Simulation summary

GW (G0W0 from r²SCAN) predicts that α-carbon tetrafluoride (C2/c, #15) has a calculated band gap E_g of 14.6 eV.